TiNi (titanium nickelide) [R-3m], at a pressure of 9 GPa | WC (remark: doubtful: it includes the strain energy of another functional's geometry) | enthalpy relative to the CsCl-type phase: 270.8 meV per atom